Computed values

Calculations on ordered LuI0.5Br2.5 (space group Fdd2) (temperature: 300) with Boltzmann equation in the hybrid HSE06 yield a mean lattice thermal conductivity in HSE06 at 300 K of 0.61 W/(m K), a lattice thermal conductivity in its worst direction at 300 K by the Boltzmann equation in HSE06 of 0.32 W/(m K), a ratio of the best direction's lattice thermal conductivity to the worst's at 300 K by the Boltzmann equation in HSE06 of 2.57, a mean width of the phonons, as a share of their frequency, at 300 K by the Boltzmann equation in HSE06 of 3.11 % and a share of the lattice thermal conductivity that is tunnelling between modes at 300 K by the Boltzmann equation in HSE06 of 20.74 %.
Calculations on Sc2Ti2O7 (space group Cm) with r²SCAN yield a magnetic moment of 0.00 μB/atom.
With r²SCAN, we obtain for the (511) face of CaSe2 (space group Pa-3) a surface energy of 0.51 J/m2.
With r2SCAN+rVV10, we obtain for the (210) face of Sc2TcNi (space group Fm-3m) (treated as non-magnetic) a surface energy of 2.02 J/m2.
Calculations on Ge2N3H (space group P63/m) with HSE yield a calculated band gap of 3.40 eV.
With r²SCAN, we obtain for Mn2Fe3Al3 (space group C2/m) a magnetic moment of 1.57 μB/atom.
Calculations on Tc2Os7C (space group P-6m2) with r²SCAN yield a density of 19.39 g/cm³, an energy above competing phases of 48 meV/atom, a cohesive energy of 7.71 eV/atom and a states at Fermi level of 0.54 per eV per atom.
With Boltzmann equation in PET-MAD, on a structure that the potential relaxed and DFT didn't, we obtain for spinel ZnCo2O4 (temperature: 300) a share of the lattice thermal conductivity that is tunnelling between modes at 300 K by the Boltzmann equation in a learned potential of 1.45 %, a share of the heat-carrying phonons' scattering that is by four-phonon collisions at 300 K by the Boltzmann equation in a learned potential of 4.1 %, a free path beyond which half of the heat is carried at 300 K by the Boltzmann equation in a learned potential of 174.3 nm, a lattice thermal conductivity along a at 300 K by the Boltzmann equation in a learned potential of 54.72 W/(m K), a lattice thermal conductivity along b at 300 K by the Boltzmann equation in a learned potential of 54.72 W/(m K) and a lattice thermal conductivity along c at 300 K by the Boltzmann equation in a learned potential of 54.72 W/(m K).